First-principles data

## Sc2NbAlB8 in P6/mmm
r2SCAN results
colour CIELAB (L*): 80
colour CIELAB (a*): -4
colour CIELAB (b*): 9
colour CIELAB (C*): 10

## Cs₂MnInCl₆ in #166
r²SCAN+U+rVV10 results
electrons per atom (filled shells, In 5p): 1.2
electrons per atom (filled shells, Cl 3p): 5.6
band centre from the valence band top (filled shells, Cl 3p): -3.82 eV

## C₁₆H₁₄BrNO₂ in #4
HSE06 results
calculated band gap: 4.67 eV

## SrCd3Cl8 in R-3m
r²SCAN+rVV10 results
nearest neighbours (Cd–Cl): 2.63 Å
nearest neighbours (Sr–Cl): 2.85 Å

## Y₄GeSe₂S in #10
r2SCAN results
field gradient Vzz (Ge): -0.59 ×10²¹ V/m²
field gradient's asymmetry (Ge): 0.92
quadrupole coupling size (Ge): 2.82 MHz
highest NQR line (Ge): 0.435 MHz
field gradient Vzz (S): -1.18 ×10²¹ V/m²
field gradient's asymmetry (S): 0.21

## Y₂InO₄Br in #63
r2SCAN results
calculated least direct gap: 3.83 eV

## Mg₅Pt₁₀Si₁₆ in #216
r2SCAN results
electrons per atom (filled shells, Pt 5d): 9.0
band centre from the Fermi level (filled shells, Pt 5d): -5.13 eV
electrons per atom (filled shells, Si 3p): 2.9
band centre from the Fermi level (filled shells, Si 3p): -5.40 eV

## CsRuAgH₆ in #8
r2SCAN results
distance to the next valence band: 0.24 eV

## FeCo5Ge3 in P63/mcm
r2SCAN results
electrons per atom (filled shells, Ge 4p): 3.1
band centre from the Fermi level (filled shells, Ge 4p): -4.73 eV

## shirokshinite (KNaMg₂Si₄O₁₀F₂)
r²SCAN + SOC results
valence spin splitting: 0.00 meV
valence spin splitting coefficient α: 0.00 eV Å
conduction spin splitting: 0.00 meV
conduction spin splitting coefficient α: 0.00 eV Å

## Cu(PF₆)F in #74
r²SCAN+U results
mean Bader charge (Cu): 1.51 e
mean Bader charge (P): 4.00 e
mean Bader charge (F): -0.79 e

## C₅H₁₂CdCl₃N in #9
r²SCAN+rVV10 results
bulk modulus: 18 GPa

## MnFe in #164
r2SCAN results
net moment: 0.00 μB per atom

## LaMg₂Au₂Zn₂ in #166
r2SCAN results
energy of formation: -0.53 eV per atom

## BaMoO₃(SeO₃) in #14
r²SCAN shifted to the HSE06 gap results
refractive index at 589 nm (nearly perpendicular to the bc plane): 1.93
refractive index at 589 nm (along b): 2.14
refractive index at 589 nm (at 5° from c): 2.14

## Hf₅Ti₂In₅ in #12
r2SCAN results
nearest neighbours (Ti–In): 2.88 Å
nearest neighbours (Hf–Ti): 2.97 Å
nearest neighbours (Hf–In): 3.05 Å

## TiNb₁₄Al in #123
r2SCAN results
plasma frequency: 5.46 eV
rms Fermi velocity: 4.02 ×10⁵ m/s
resistivity times mean free path: 6.99 ×10⁻¹⁶ Ω m²
lowest plasma frequency: 5.32 eV
highest plasma frequency: 5.74 eV
resistivity times mean free path along best axis: 6.34 ×10⁻¹⁶ Ω m²

## C₁₄H₁₈Cl₂N₆O₆ in #2
r²SCAN+rVV10 shifted to the HSE06 gap results
refractive index at long wavelengths: 1.71
electronic permittivity: 2.93
refractive index at 589 nm: 1.75
birefringence at long wavelengths: 0.340
birefringence at 589 nm: 0.372
Abbe number: 28

## La₂Pt₂Ag₃ in #12
r2SCAN results
mean Bader charge (La): 1.55 e
mean Bader charge (Pt): -1.19 e
mean Bader charge (Ag): -0.24 e

## Ba₂CaMg₂ in #11
r2SCAN results
nearest neighbours (Mg–Mg): 3.06 Å
nearest neighbours (Ca–Mg): 3.36 Å
nearest neighbours (Ba–Mg): 3.61 Å

## Ti₂IrAu₂ in #65
r2SCAN results
plasma frequency: 4.39 eV
rms Fermi velocity: 4.24 ×10⁵ m/s
resistivity times mean free path: 12.1 ×10⁻¹⁶ Ω m²
lowest plasma frequency: 3.03 eV
highest plasma frequency: 5.26 eV
resistivity times mean free path along best axis: 8.82 ×10⁻¹⁶ Ω m²

## HfNbO₄ in #109
r2SCAN results
distance to the next valence band of its spin: 0.08 eV

## Co₅Ir₃ in #15
r2SCAN results
states at Fermi level with spin-orbit coupling: 0.90 per eV per atom
cohesive energy with spin-orbit coupling: 5.26 eV/atom

## CaInSn in P63/mmc
r2SCAN results
states at the Fermi level per eV per atom of its element (Ca 3d): 0.091
states at the Fermi level per eV per atom of its element (In 5s): 0.047
states at the Fermi level per eV per atom of its element (In 5p): 0.051
states at the Fermi level per eV per atom of its element (Sn 5s): 0.018
states at the Fermi level per eV per atom of its element (Sn 5p): 0.072